First-principles data

Within B2GP-PLYP-D3(BJ)//ωB97X-D3(BJ), gaseous CoCp(CNMe) (name: (cyclopentadienyl)(methyl isocyanide)cobalt) is found to have an ionization energy without geometry relaxation of 6.71 eV.

Within PBE0-D3(BJ)//ωB97X-D3(BJ), gaseous NI (name: nitrogen monoiodide) (remark: not checked against measurements) is found to have an ionization energy without geometry relaxation of 9.94 eV, an IE_ad of 9.90 eV, an electron affinity (vertical) of 0.98 eV, an AEA (anion consists of loosely bound fragments) of 1.33 eV and a vertical detachment energy (VDE) of the anion as a loosely bound fragment complex of 2.96 eV.

gaseous ZrCl4(NHMe2) (name: tetrachloro(dimethylamine)zirconium) was studied in B2GP-PLYP-D3(BJ)//ωB97X-D3(BJ) (remark: not checked against measurements), where its ionization energy without geometry relaxation equals 10.83 eV, its adiabatic ionization potential (cation consists of loosely bound fragments) equals 8.94 eV, its electron affinity (vertical) equals 0.66 eV, its adiabatic electron affinity Eea equals 1.12 eV and its vertical detachment energy (VDE) of the anion equals 1.47 eV.

Within r2SCAN-D4//ωB97X-D3(BJ), gaseous GaH2(NH3) (name: amminedihydridogallium) (remark: not checked against measurements) is found to have an ionization energy without geometry relaxation of 6.73 eV, an IE_ad of 5.71 eV, an AEA (anion consists of loosely bound fragments) of 0.63 eV and a vertical detachment energy (VDE) of the anion as a loosely bound fragment complex of 1.67 eV.

gaseous Hf(OiPr)4 (name: tetraisopropoxohafnium) was studied in PBE0-D3(BJ)//ωB97X-D3(BJ) (remark: not checked against measurements), where its ionization energy without geometry relaxation equals 8.71 eV and its IE_ad equals 8.48 eV.

Within PBE0-D3(BJ)//ωB97X-D3(BJ), gaseous OsF4 (name: osmium tetrafluoride) (remark: not checked against measurements; a ground state's spin is unsure) is found to have an ionization energy without geometry relaxation of 11.55 eV, an IE_ad of 11.13 eV, an electron affinity (vertical) of 3.74 eV and an adiabatic electron affinity Eea of 3.81 eV.

gaseous Ru(cod) (name: (1,5-cyclooctadiene)ruthenium) was studied in r2SCAN-D4//ωB97X-D3(BJ) (remark: not checked against measurements), where its ionization energy without geometry relaxation equals 6.16 eV and its IE_ad equals 6.09 eV.

gaseous IrCp(N2) (name: (cyclopentadienyl)(dinitrogen)iridium) was studied in ωB97M-V//ωB97X-D3(BJ) (remark: not checked against measurements), where its ionization energy without geometry relaxation equals 6.75 eV, its IE_ad equals 6.56 eV, its electron affinity (vertical) equals 0.90 eV, its adiabatic electron affinity Eea equals 1.13 eV and its vertical detachment energy (VDE) of the anion equals 1.26 eV.

gaseous CClBr (name: bromochloromethylene) was studied in B2GP-PLYP-D3(BJ)//ωB97X-D3(BJ), where its ionization energy without geometry relaxation equals 9.64 eV and its IE_ad equals 8.83 eV.

Within ωB97M-V//ωB97X-D3(BJ), gaseous SnCl2(NH2) (name: amidodichlorotin) (remark: not checked against measurements) is found to have an ionization energy without geometry relaxation of 8.91 eV, an IE_ad of 8.00 eV, an electron affinity (vertical) of 2.58 eV, an adiabatic electron affinity Eea of 3.41 eV and a vertical detachment energy (VDE) of the anion of 4.10 eV.

Within ωB97M-V//ωB97X-D3(BJ), gaseous Co(O)H (name: hydridooxocobalt) (remark: not checked against measurements) is found to have an ionization energy without geometry relaxation of 10.98 eV, an electron affinity (vertical) of 2.39 eV, an adiabatic electron affinity Eea of 2.41 eV and a vertical detachment energy (VDE) of the anion of 2.46 eV.

gaseous WF2(OH) (name: difluoro(hydroxo)tungsten) was studied in PBE0-D3(BJ)//ωB97X-D3(BJ) (remark: not checked against measurements; a ground state's spin is unsure), where its ionization energy without geometry relaxation equals 8.56 eV, its IE_ad equals 7.74 eV, its electron affinity (vertical) equals 0.90 eV and its adiabatic electron affinity Eea equals 0.96 eV.

Within B2GP-PLYP-D3(BJ)//ωB97X-D3(BJ), gaseous Ta(NtBu)H2 (name: (tert-butylimido)dihydridotantalum) (remark: not checked against measurements) is found to have an ionization energy without geometry relaxation of 7.19 eV, an IE_ad of 6.80 eV and an electron affinity (vertical) of 0.52 eV.

Within CCSD(T)//ωB97X-D3(BJ), gaseous ZnMe(vinyl) (name: methyl(vinyl)zinc) (remark: not checked against measurements) is found to have an ionization energy without geometry relaxation of 9.55 eV and an IE_ad of 9.07 eV.

Within B2GP-PLYP-D3(BJ)//ωB97X-D3(BJ), gaseous WF2Cl4 (name: tetrachlorodifluorotungsten) (remark: not checked against measurements) is found to have an ionization energy without geometry relaxation of 11.40 eV, an IE_ad of 10.43 eV, an electron affinity (vertical) of 3.79 eV, an adiabatic electron affinity Eea of 4.04 eV and a vertical detachment energy (VDE) of the anion of 4.19 eV.

gaseous AlFCl2 (name: dichlorofluoroaluminium) was studied in r2SCAN-D4//ωB97X-D3(BJ) (remark: this method's mean absolute error is over its lab check's limit), where its ionization energy without geometry relaxation equals 11.66 eV.

Within r2SCAN-D4//ωB97X-D3(BJ), gaseous SiOClBr (name: bromochlorooxosilicon) (remark: this method's mean absolute error is over its lab check's limit) is found to have an ionization energy without geometry relaxation of 10.71 eV.

gaseous SeCl(OiPr) (name: chloro(isopropoxo)selenium) was studied in ωB97M-V//ωB97X-D3(BJ) (remark: not checked against measurements), where its ionization energy without geometry relaxation equals 8.80 eV, its electron affinity (vertical) equals 0.03 eV, its adiabatic electron affinity Eea equals 1.68 eV and its vertical detachment energy (VDE) of the anion equals 3.55 eV.

gaseous Co(CO)(NO)(CNMe) (name: carbonyl(methyl isocyanide)(nitrosyl)cobalt) was studied in PBE0-D3(BJ)//ωB97X-D3(BJ), where its ionization energy without geometry relaxation equals 6.91 eV.

gaseous CH2FCN (name: fluoroacetonitrile) was studied in ωB97M-V//ωB97X-D3(BJ) (remark: unsure, as CCSD(T) disagrees), where its ionization energy without geometry relaxation equals 12.71 eV.

gaseous tfac (name: the neutral radical of the trifluoroacetylacetonato ligand) was studied in B2GP-PLYP-D3(BJ)//ωB97X-D3(BJ) (remark: not checked against measurements), where its ionization energy without geometry relaxation equals 10.42 eV, its adiabatic IE with rearrangement upon ionization equals 8.84 eV and its electron affinity (vertical) equals 3.26 eV.

Within ωB97M-V//ωB97X-D3(BJ), gaseous WHF5 (name: pentafluorohydridotungsten) (remark: not checked against measurements) is found to have an ionization energy without geometry relaxation of 13.02 eV, an adiabatic IE with rearrangement upon ionization of 8.86 eV, an electron affinity (vertical) of 2.26 eV, an adiabatic electron affinity Eea of 3.17 eV and a vertical detachment energy (VDE) of the anion of 3.81 eV.

gaseous SnBr2I (name: dibromoiodotin) was studied in B2GP-PLYP-D3(BJ)//ωB97X-D3(BJ) (remark: not checked against measurements), where its ionization energy without geometry relaxation equals 8.67 eV, its IE_ad equals 8.01 eV and its adiabatic electron affinity Eea equals 3.98 eV.

Within ωB97M-V//ωB97X-D3(BJ), gaseous S(OH)(OEt) (name: ethoxo(hydroxo)sulfur) (remark: not checked against measurements) is found to have an ionization energy without geometry relaxation of 8.89 eV, an IE_ad of 8.26 eV, an EA_ad (rearranged anion structure) of 1.15 eV and a VDE (rearranged anion) of 2.17 eV.

gaseous AsEt2 (name: diethylarsenic) was studied in PBE0-D3(BJ)//ωB97X-D3(BJ) (remark: not checked against measurements), where its ionization energy without geometry relaxation equals 7.78 eV, its electron affinity (vertical) equals 0.57 eV, its adiabatic electron affinity Eea equals 0.73 eV and its vertical detachment energy (VDE) of the anion equals 0.75 eV.

gaseous Re(NMe2) (name: (dimethylamido)rhenium) was studied in B2GP-PLYP-D3(BJ)//ωB97X-D3(BJ) (remark: not checked against measurements), where its ionization energy without geometry relaxation equals 6.79 eV, its electron affinity (vertical) equals 0.37 eV and its adiabatic electron affinity Eea equals 0.57 eV.

Within ωB97M-V//ωB97X-D3(BJ), gaseous AsF2 (name: arsenic difluoride) (remark: not checked against measurements) is found to have an ionization energy without geometry relaxation of 9.18 eV, an IE_ad of 9.02 eV, an electron affinity (vertical) of 0.93 eV, an adiabatic electron affinity Eea of 1.15 eV and a vertical detachment energy (VDE) of the anion of 1.32 eV.

gaseous MnH(CO)2 (name: dicarbonylhydridomanganese) was studied in CCSD(T)//ωB97X-D3(BJ) (remark: not checked against measurements; a ground state's spin is unsure), where its ionization energy without geometry relaxation equals 6.90 eV, its IE_ad equals 6.45 eV, its electron affinity (vertical) equals 0.83 eV and its adiabatic electron affinity Eea equals 1.40 eV.

gaseous Cu(NH2)(acac) (name: (acetylacetonato)(amido)copper) was studied in ωB97M-V//ωB97X-D3(BJ) (remark: not checked against measurements; spin-contaminated), where its ionization energy without geometry relaxation equals 8.26 eV.

Within B2GP-PLYP-D3(BJ)//ωB97X-D3(BJ), gaseous GeCl(NMe2)2 (name: chlorobis(dimethylamido)germanium) (remark: not checked against measurements) is found to have an ionization energy without geometry relaxation of 7.79 eV, an IE_ad of 6.35 eV, an electron affinity (vertical) of 1.57 eV, an adiabatic electron affinity Eea of 2.38 eV and a vertical detachment energy (VDE) of the anion of 2.85 eV.

gaseous AlMe3(NMe3) (name: trimethyl(trimethylamine)aluminium) was studied in r2SCAN-D4//ωB97X-D3(BJ) (remark: not checked against measurements), where its ionization energy without geometry relaxation equals 8.37 eV and its IE_ad equals 7.58 eV.

Within PBE0-D3(BJ)//ωB97X-D3(BJ), gaseous SiH2(OH)2 (name: dihydroxysilane) (remark: not checked against measurements) is found to have an ionization energy without geometry relaxation of 11.32 eV and an IE_ad of 10.38 eV.